First-principles data

anatase TiO$_{2}$ (I4$_{1}$/amd), Al substitutional on Ti next to a N substitutional on O, charge +1, spin 1/2, about Cs symmetry, nucleus: O with 1 N at 1.33 Å and 2 Ti at 2.02 to 2.16 Å, 1.33 Å from the atom with the most spin
functional: PBEsol on HSE06 geometries
Fermi contact hyperfine coupling a$_{iso}$ of ¹⁷O: -13.2 MHz
¹⁷O dipolar hyperfine coupling T (A∥ = a$_{iso}$ + 2T): -51.0 MHz
¹⁷O NQCC: -9.02 MHz
net spin within the atom's Voronoi cell: 0.297 electrons

HfZrO$_{4}$ (Pc), S substitutional on O, on the O sublattice with 2 Hf and 1 Zr neighbours, average bond length 2.11 Å, total magnetization 1 μB for q = +3 and 0 μB for q = +2, in a metastable structure at q = +3
functional: DD-r2SCAN
remark: one charge is never the lowest (negative U)
mass-weighted structural difference ΔQ = (Σ m$_{i}$ ΔR_i²)^½ between charge states +3 and +2: 3.13 amu^½ Å
largest shift in atomic position between the relaxed +3 and +2 charge states: 0.28 angstrom